formula; space group; system; method; result
Na5VWSe8; C2; -; HSE06; calculated Eg 1.5 eV
Sc3ThZrCN4; P21/m; -; r2SCAN; incompressibility 177 GPa
Cd16Zn16OTe31; Cmm2; (001) surface; r2SCAN; surface energy 0.4 J m-2
Pa3AsN4; Cmcm; -; r2SCAN; incompressibility 154 GPa
Li3TiTaSi2O10; Cmme; -; PBEsol; "shear modulus 63 GPa; Young's modulus of elasticity 159 GPa"
Mg10Sb2Te7; R-3m; (10-14) surface; r2SCAN+rVV10; surface energy 0.6 J m-2
MgAl3GeAsTe2; P2_1; -; HSE06; enthalpy of formation -0.5 eV atom⁻¹
Li2Cd2S3; R-3m; -; HSE06+D3; volume per atom 17 Å³/atom